Simulation summary

| crystal | functional | remark | ΔE_rxn (species adsorbed separately) [eV] |
|---|---|---|---|
| reaction SiH3SiH2SiH2* → SiH3SiH2* + SiH2* on Si/Ti-terminated C54-TiSi2(131) (axes a < b < c) | RPBE//rev-vdW-DF2 | not checked against measurements; a bond is so stretched that an adsorbate may be little more than its pieces; an adsorbate has partly split | -0.75 |